clean Ru(0001) surface, surface Ru atom (bonded to 9 Ru, and to C of the adsorbate; level with the adsorbate-free surface's top heavy atom) beside intact adsorbed CF3COOH, 0.99 nm⁻² coverage by PBEsol ΔSCF on r2SCAN+rVV10 geometries (remark: its lab check passed, but had no case like this) => binding energy of the Ru 3d5/2 photoemission line (zero at the Fermi level, calibrated using one measured line) 279.67 eV, XPS chemical shift of Ru 3d5/2 from the substrate component -0.33 eV